Simulation summary

STa4 (space group #129) by r2SCAN+rVV10 → bulk modulus K 110 GPa
In3Li3Se4SiTe4 (100) surface (space group #81) by r2SCAN+rVV10 → surface energy per unit area 0.58 J m-2
Be4Si3BC3N (space group P63mc) by r2SCAN → net magnetic moment μ 0.00 μB/atom
Ca2O4Zr (space group #55) by HSE06 → theoretical direct band gap 5.47 eV